Calculated properties

InTiFe₂ (P4/mmm, tetragonal) by r2SCAN meta-GGA => field gradient Vzz (Fe) -3.53 ×10²¹ V/m², field gradient's asymmetry (Fe) 0.11, field gradient Vzz (Ti) -1.79 ×10²¹ V/m², field gradient's asymmetry (Ti) 0.00, quadrupole coupling size (Ti) 10.7 MHz, highest NQR line (Ti) 2.29 MHz
MnAgLiCl₆ (P-31c, trigonal) by r2SCAN+U => field gradient Vzz (Li) 0.011 ×10²¹ V/m², field gradient's asymmetry (Li) 0.00, quadrupole coupling size (Li) 0.010 MHz, highest NQR line (Li) 0.005 MHz, field gradient Vzz (Ag) -1.75 ×10²¹ V/m², field gradient's asymmetry (Ag) 0.00